{"compound": "lanthana (La2O3)", "system": "diffusion of the Be_La-V_La complex, hexagonal, 4- charge state", "method": "RPA+ on HSE06's orbitals", "remark": "The guest and the vacancy have formal charges of one sign, so they may repel, and be kept together only by the definition; In earlier runs, with structures that HSE06 relaxed itself, its barrier was 0.81 eV, so r2SCAN's may not suit this or the later methods; this method missed its lab check", "Em in the (0 0 1) plane [eV]": 1.09}
{"compound": "BaIn4", "space_group": "I4/mmm, tetragonal", "system": "(112)-oriented surface, outermost layer In, subsurface BaIn2", "method": "DFT (r2SCAN)", "surface energy σ [J m⁻²]": 0.50}
{"compound": "alpha-calcium fluoride", "system": "point defect V_F", "method": "hybrid DFT (HSE06)", "remark": "shallow levels aren't counted", "highest stable charge state q_max [e]": 1, "lower limit of the stable charge-state range [e]": -1}
{"compound": "Ti3SiN", "space_group": "Cmcm, orthorhombic", "system": "(001)-oriented surface, outermost layer TiSi, subsurface Ti", "method": "DFT (r2SCAN)", "vacuum work function [eV]": 4.05}
{"compound": "Cd4ZnSe5", "space_group": "R3m, rhombohedral", "system": "point defect F_Se, position 3a, x/a = 0, y/b = 0, z/c = 0.65", "method": "hybrid DFT (HSE06)", "(1+/0) donor level above the valence band [eV]": 1.55, "(1+/0) donor level below the conduction band [eV]": 0.02}
{"compound": "KSi2P3", "space_group": "C2/c, monoclinic", "system": "(11-1)-oriented surface, outermost layer Si, subsurface 2 P and 2 P, from the bulk band edges", "method": "DFT (r2SCAN)", "electron affinity (EA) [eV]": 3.82}
{"compound": "Y3InO6", "space_group": "R-3, rhombohedral", "system": "point defect Cl_O, 18f site at (0.03, 0.21, 0.4), most favorable growth conditions for the defect", "method": "r²SCAN with HSE06 band edges", "formation energy ΔEf with the Fermi level at the center of the bandgap [eV]": 1.13}
{"compound": "orthorhombic antiperovskite Ca3SiO", "space_group": "Pnma, orthorhombic", "system": "point defect Cl_O, defect formation energy minimized over growth conditions", "method": "r²SCAN with HSE06 band edges", "remark": "further charges may be stable", "formation energy ΔEf with the Fermi level at the center of the bandgap [eV]": 2.03}
{"compound": "Mn5Si2", "space_group": "P4_12_12, tetragonal", "system": "(001)-oriented surface, outermost layer Mn (out of MnSi), subsurface 2 Mn, MnSi and 2 Mn", "method": "DFT (r2SCAN)", "vacuum work function [eV]": 4.04}
{"compound": "Mg4Ag2In5", "space_group": "P2/m, monoclinic", "system": "(001)-oriented surface, outermost layer half a layer of In, subsurface MgIn", "method": "DFT (r2SCAN)", "displacement of surface indium atoms away from the middle of the slab [angstrom]": -0.24}
{"compound": "Mg6GeO8", "space_group": "Fm-3m, cubic", "system": "point defect Li_Mg, defect formation energy minimized over growth conditions", "method": "r²SCAN with HSE06 band edges", "remark": "further charges may be stable", "formation energy ΔEf with the Fermi level at the center of the bandgap [eV]": 0.16}
{"compound": "rock-salt SrO", "space_group": "Fm-3m", "system": "(110) surface, ending in SrO over SrO", "method": "DFT (r2SCAN)", "computed E_gap at the surface [eV]": 2.29}